Simulation summary

1. zirconium at the Σ3 (111)[1$\bar{1}$0] symmetric tilt grain boundary in fcc aluminum, substituting for Al on the boundary plane, one solute atom per 0.83 nm²: r2SCAN (remark: this method missed its lab check; may depend on the cell's size) energy of the segregated solute minus that of the solute on a substitutional site in bulk Al -0.10 eV